Calculations on a Zn atom (bonded to 4 O; 3.76 Å from the defect) at an O vacancy holding two H (charge +2; as one H on metal and a hydroxyl; the missing O was bonded to 1 In, 1 Ga and 2 Zn; nearest metals Ga at 1.9 Å, Zn at 2.1 Å, Zn at 2.5 Å, In at 2.6 Å and Ga at 3.5 Å) in amorphous InGaZnO4 (cooled at 3 K/ps) with r2SCAN meta-GGA (remark: such values missed their lab check; a learned potential made the glass; includes a lasting rearrangement of the glass) yield a ⁶⁷Zn quadrupole coupling constant (C_Q) of 28.0 MHz and an EFG asymmetry parameter η of 0.53.